Simulation summary

## triclinic C7H7BBr2O4 (P-1)
r2SCAN+rVV10 results
average Bader charge of C: 0.04 e
average Bader charge of H: 0.41 e
average Bader charge of B: 2.32 e
average Bader charge of O: -1.34 e
average Bader charge of Br: -0.05 e

## monoclinic PaCl5 (C2/c)
r2SCAN+rVV10 results
average Bader charge of Pa: 2.66 e
average Bader charge of Cl: -0.53 e